polar orthorhombic (Pca21) HfO2 with Zr on 75% of the cation sites, with the dopants filling adjacent cation planes in turn, normal to the polar phase's c axis, stress-free, Zr24Hf8O64 cell, single domain, axis 1 the long one and 3 along the polarization as counted from fluorite | r2SCAN+rVV10 | clamped-ion piezoelectric constant e33: 0.65 C/m² | internal-strain part of the piezoelectric constant e33: -2.23 C/m² | clamped-ion elastic constant C33: 431 GPa
Ba-doped polar orthorhombic ZrO2 (Pca2₁) with Ba on 6.25% of cation sites and charge-compensating vacancies on 3.12% of O sites, film orientation (111), biaxial strain -2%, alloy model: one Zr30Ba2O62 SQS, domain state: single, tensor axes: 1 = long axis, 3 = P direction from the fluorite reference | r2SCAN+rVV10 | clamped-ion piezoelectric constant e33: 0.56 C/m² | internal-strain part of the piezoelectric constant e33: -3.44 C/m² | clamped-ion elastic constant C33: 409 GPa